Relaxed structures from a DFT study of N on P's site next to O on P's site in GaP (F-43m)

They can include metastable forms, forms that only their symmetry keeps from distorting, and reference structures, such as a clean host or a free molecule. Many lattices were held, and may come from another functional. Learned potentials proposed many of the starting structures, and made any amorphous part.

A supercell with the defect (108 Ga, 1 N, 1 O and 106 P atoms, charge -1), relaxed in r2SCAN:
216
Lattice="0 0 16.3558 0 16.3559 0 -16.3559 0 0" pbc="T T T"
Ga -5.445 0.009 -0.001
Ga -13.567 2.767 0.05
Ga -5.436 5.45 0.018
Ga -8.204 8.15 0.023
Ga -2.723 8.173 0.008
Ga -10.918 10.873 0.015
Ga -5.46 10.893 0.003
Ga 0 10.9 -0.001
Ga -13.629 13.601 0
Ga -8.18 13.626 0.002
Ga -2.666 2.735 0.06
Ga -16.339 5.447 0.055
Ga -10.996 5.385 0.097
Ga -13.654 8.09 0.102
P -14.943 1.303 1.307
P -12.246 14.958 1.342
P -9.547 1.373 1.359
P -4.076 1.369 1.373
P -6.817 4.092 1.371
P -9.588 6.795 1.391
P -4.051 6.798 1.393
P -12.283 9.512 1.395
P -6.82 9.519 1.368
P -1.385 9.57 1.359
P -14.987 12.235 1.386
P -9.538 12.244 1.363
P -4.103 12.277 1.359
P -6.818 15.003 1.361
P -1.355 14.987 1.358
P -1.263 4.063 1.472
P -12.429 4.178 1.527
P -15.029 6.736 1.517
Ga -8.184 0.013 2.724
Ga -2.693 0.02 2.728
Ga -5.441 2.739 2.735
Ga -10.957 2.766 2.665
Ga -8.198 5.448 2.737
Ga -5.443 8.165 2.733
Ga -0.062 8.2 2.737
Ga -8.191 10.875 2.737
Ga -2.743 10.919 2.728
Ga -16.353 13.618 2.725
Ga -10.899 13.607 2.726
Ga -5.456 13.643 2.729
Ga -13.606 16.315 2.7
Ga -16.159 2.652 2.773
Ga -2.654 5.464 2.793
Ga -10.988 8.113 2.785
Ga -13.645 10.848 2.781
Ga -14.261 5.404 3.437
O -14.744 3.476 3.795
P -12.24 1.325 4.042
P -6.815 1.376 4.092
P -1.304 1.382 4.093
P -9.573 4.085 4.082
P -4.068 4.101 4.099
P -6.818 6.81 4.093
P -9.573 9.508 4.096
P -4.114 9.566 4.091
P -12.272 12.252 4.096
P -6.828 12.27 4.089
P -1.366 12.266 4.093
P -14.987 14.98 4.083
P -9.54 14.988 4.084
P -4.074 15.009 4.089
P -12.399 6.777 4.181
P -1.359 6.877 4.175
P -15.005 9.475 4.163
Ga -13.723 2.683 5.241
Ga -8.196 2.743 5.442
Ga -2.615 2.815 5.446
Ga -10.948 5.451 5.441
Ga -15.921 5.806 5.427
Ga -10.905 16.353 5.442
Ga -5.423 0.037 5.45
Ga -5.445 5.458 5.456
Ga -8.192 8.164 5.458
Ga -2.754 8.217 5.461
Ga -10.93 10.875 5.459
Ga -5.47 10.912 5.459
Ga -0.005 10.894 5.454
Ga -13.632 13.622 5.455
Ga -8.181 13.635 5.455
Ga -2.73 13.625 5.455
Ga -0.003 16.33 5.456
Ga -13.756 8.059 5.67
P -12.457 4.141 6.696
P -1.163 4.246 6.682
P -15.009 1.39 6.76
P -9.581 1.397 6.805
P -4.028 1.419 6.79
P -6.819 4.094 6.81
P -9.566 6.805 6.816
P -4.086 6.822 6.821
P -12.304 9.529 6.847
P -6.825 9.533 6.82
P -1.312 9.495 6.826
P -4.076 12.247 6.823
P -14.995 12.263 6.821
P -9.553 12.258 6.814
P -12.269 14.994 6.81
P -6.806 15.018 6.809
P -1.369 14.982 6.822
N -14.956 6.937 6.881
Ga -13.822 5.663 7.983
Ga -16.17 8.049 8.028
Ga -13.639 0.028 8.14
Ga -11.022 2.783 8.101
Ga -0.004 2.788 8.119
Ga -2.637 5.457 8.106
Ga -8.191 0.032 8.166
Ga -2.716 0.023 8.169
Ga -5.426 2.745 8.16
Ga -8.191 5.454 8.171
Ga -10.91 8.186 8.186
Ga -5.456 8.169 8.185
Ga -13.624 10.919 8.202
Ga -8.183 10.903 8.181
Ga -2.689 10.871 8.182
Ga -16.353 13.628 8.181
Ga -10.905 13.635 8.178
Ga -5.444 13.635 8.174
P -12.288 1.385 9.517
P -6.806 1.385 9.522
P -1.343 1.399 9.507
P -9.593 4.09 9.495
P -4.043 4.114 9.498
P -14.994 4.169 9.461
P -12.329 6.816 9.471
P -6.825 6.809 9.548
P -1.289 6.827 9.474
P -14.987 9.509 9.504
P -4.082 9.533 9.542
P -6.812 12.271 9.538
P -1.358 12.263 9.547
P -14.99 15.011 9.526
P -9.539 15.007 9.532
P -4.083 15.009 9.533
P -9.542 9.542 9.551
P -12.26 12.281 9.557
Ga -16.35 0.029 10.884
Ga -10.911 0.02 10.886
Ga -5.452 0.014 10.895
Ga -8.195 2.741 10.874
Ga -2.713 2.741 10.886
Ga -13.641 2.785 10.853
Ga -10.954 5.456 10.859
Ga -5.429 5.452 10.886
Ga 0 5.455 10.889
Ga -13.63 8.176 10.895
Ga -8.189 8.171 10.915
Ga -2.681 8.168 10.865
Ga -16.353 10.869 10.882
Ga -10.909 10.9 10.917
Ga -5.449 10.902 10.903
Ga -13.634 13.64 10.907
Ga -8.179 13.635 10.9
Ga -2.723 13.639 10.9
P -14.988 1.399 12.24
P -9.54 1.374 12.253
P -4.081 1.378 12.254
P -12.279 4.1 12.261
P -6.814 4.096 12.255
P -1.355 4.094 12.265
P -14.992 6.811 12.265
P -9.576 6.803 12.254
P -4.06 6.813 12.251
P -12.269 9.522 12.275
P -6.816 9.536 12.27
P -1.352 9.525 12.271
P -14.989 12.236 12.255
P -9.539 12.267 12.269
P -4.085 12.269 12.265
P -12.266 15.007 12.263
P -6.811 14.999 12.26
P -1.354 15.011 12.253
Ga -13.627 0.025 13.621
Ga -8.176 0.007 13.622
Ga -2.721 0.015 13.625
Ga -16.341 2.741 13.638
Ga -10.903 2.734 13.626
Ga -5.438 2.736 13.634
Ga -8.201 5.445 13.634
Ga -13.642 5.451 13.648
Ga -2.713 5.451 13.64
Ga -16.348 8.161 13.648
Ga -5.446 8.167 13.624
Ga -13.639 10.866 13.65
Ga -8.184 10.895 13.637
Ga -2.723 10.896 13.627
Ga -16.353 13.619 13.604
Ga -10.909 13.628 13.629
Ga -5.452 13.631 13.629
Ga -10.927 8.151 13.656
P -12.263 1.376 14.992
P -6.81 1.371 14.988
P -1.351 1.369 14.997
P -14.986 4.084 15.022
P -9.571 4.098 15.019
P -4.056 4.083 15.024
P -12.283 6.789 15.035
P -6.817 6.804 14.999
P -1.351 6.799 15.02
P -14.986 9.492 15.043
P -9.548 9.522 15
P -4.09 9.533 14.994
P -12.266 12.242 14.99
P -6.816 12.263 14.993
P -1.358 12.267 14.983
P -14.981 14.972 14.968
P -9.537 14.991 14.986
P -4.085 15 14.986
Ga -10.898 0.005 16.346
Ga -16.347 16.331 16.331
Ga -8.183 2.73 16.352
Ga -2.726 13.629 16.352
